First-principles data

amorphous SiO2/largely crystalline HfO2 with a mixed oxide layer of 75% Th and 25% Sr by DFT (r2SCAN) (remark: a learned potential made the glass) => Vth change -0.555 V, thickness increase 3.034 Å, E_form per cation w.r.t. crystalline oxide 0.144 eV
CuPd (110) on Ti-terminated PbTiO3 (100) by r2SCAN+rVV10 with HSE06 band edges => φ_Bn 1.19 eV
P42/mnm NiF2 (100) on top of F-43m BN (110) by r2SCAN+rVV10 => work of separation W_sep 1.05 J/m^2, shortest film–substrate distance 1.46 Å, interface dipole Δ -0.37 eV
TiRe/β-Ga2O3 (001) by r2SCAN with HSE06 band edges (remark: this method failed its lab check) => φ_Bn -0.01 eV, φ_Bp 4.20 eV
I-42d AgAlTe2 (110) grown on I-42d CdSnAs2 (110) by hybrid DFT (HSE06) (remark: not checked against measurements) => valence band offset ΔE_v (positive if lower in CdSnAs2) -0.24 eV, conduction band offset ΔE_c (positive if lower in CdSnAs2) 1.53 eV
Pm-3m LaZn (110) on top of C2/c Ta2O5 (100) by r2SCAN+rVV10 (remark: this method failed a lab check: work of separation) => work of separation W_sep 1.33 J/m^2
I4/mmm CaO2 (001) on top of R-3c Ga2O3 (01-12) by r2SCAN+rVV10 => work of separation W_sep 0.84 J/m^2, shortest film–substrate distance 1.98 Å, interface dipole Δ -0.29 eV
P6/mmm YSi2(11-20) on P63mc CdS(10-10) by r2SCAN+rVV10 with HSE06 band edges (remark: this method failed a lab check: a barrier's change between two metals on one substrate) => φ_Bn 0.16 eV, φ_Bp 2.03 eV